Within PBEsol on r²SCAN+rVV10 geometries, a shorted thin-film capacitor of wurtzite-structured Al0.67Sc0.33N(0001) with Ti-terminated TiN(111) as top and bottom electrodes (8 cation planes, ordered alloy, zigzag minority-cation chains, rock-salt TiN matched to film, abrupt, single domain, Ta-for-metal swap in the first electrode plane at the top interface, polarized toward the top interface) (remark: not checked against measurements; the electrode is strained by up to 5.6%) is found to have a change in the top-interface n-type Schottky barrier height relative to the unmodified interface of -0.18 eV.